{"compound": "TaMn4PtC2", "space_group": "Immm", "method": "MACE-MPA-0 (machine-learned potential)", "bulk modulus [GPa]": 198}